| Formula | Space group | System | Method | Remark | Result |
|---|---|---|---|---|---|
| ZnInGaO4 | No. 160 | boron atom occupying a gallium lattice site, ordered model, neutral | PBEsol | its small supercell probably lowers the symmetry | distance from B to O (the nearest O) 1.49 Å; stretching force constant between B and O (the nearest O) 8.2 eV/Å²; distance from B to O (the 2nd to 3rd nearest O) 1.55 Å; stretching force constant between B and O (the 2nd to 3rd nearest O) 2.8 eV/Å²; distance from B to O (the 4th nearest O) 1.55 Å; stretching force constant between B and O (the 4th nearest O) 2.4 eV/Å² |
| (2×2)-O/Ru(0001) (0.25 ML, hcp hollow) | - | Co atom (bonded to 7 C, and to 2 Ru of the surface) of intact adsorbed CoCp(CO)2, coverage 0.99 per nm² | r2SCAN ΔSCF on r2SCAN+rVV10 geometries | not checked against measurements; less sure for a transition metal in a compound | core-level Co 2p3/2 binding-energy shift (relative to Co bonded to 7 C in gaseous CoCp(CO)2, after adding the adsorbate-free surface's work function) -2.09 eV; initial-state part of the Co 2p3/2 shift (relative to Co bonded to 7 C in gaseous CoCp(CO)2, after adding the adsorbate-free surface's work function) 1.22 eV; final-state (screening) part of the Co 2p3/2 shift (relative to Co bonded to 7 C in gaseous CoCp(CO)2, after adding the adsorbate-free surface's work function) -3.31 eV |
| am-SiO2 with a surface OH concentration of 4.1 per nm² | - | C atom (in C12H31MoN4; bonded to 3 H and N; one of 4 alike) of reacted Mo(NtBu)2(NMe2)2 (turned into C12H31MoN4 (with H from the slab, on O)), coverage 0.34 per nm² | PBEsol ΔSCF on r2SCAN+rVV10 geometries | its lab check passed, but had no case like this; one small patch, and a learned potential made the glass; the surface is metastable, as it has a lower form; other products may be lower | core-level C 1s binding energy (from the vacuum level of the adsorbate-free surface, calibrated to one measured line) 290.69 eV |
| monoclinic HfO2 | - | interstitial gold atom, net spin 0 μB at charge +3 and 1 μB at charge +2 | HSE06 | one charge is never the lowest (negative U); the host also self-traps holes; such values missed their lab check | emission width at 0 K (hole capture at charge +2) 0.57 eV |
| a single Ru adatom on Cu(100) with Si in a quarter of its top layer | - | - | transition-state theory on r2SCAN+rVV10 | not checked against measurements; the adatom is metastable, as it's lower once it enters or rearranges the surface; functionals disagree on its spin; the added element's arrangement is assumed; the prefactor is assumed, and may be tenfold off | rate per path of exchange with a surface atom (25 °C) 3.7e+09 s⁻¹; rate per path of exchange with a surface atom (100 °C) 1.5e+10 s⁻¹; rate per path of exchange with a surface atom (250 °C) 7.6e+10 s⁻¹; rate per path of exchange with a surface atom (400 °C) 1.9e+11 s⁻¹ |
| NH* → H* + N* on Mo(111) | - | - | RPBE//rev-vdW-DF2 | - | activation barrier from the adsorbed reactant 0.75 eV |
| beta-Si3N4 | P63/m | C on Si's site next to O on N's site, charge -1, on the N site with 3 Si at 1.73 to 1.74 Å, atom: O with 2 Si at 1.63 to 1.64 Å, part of the defect | PBEsol ΔSCF on r2SCAN geometries | such values missed their lab check | core-level O 1s binding-energy shift (relative to O on N's site at charge +1) -2.43 eV |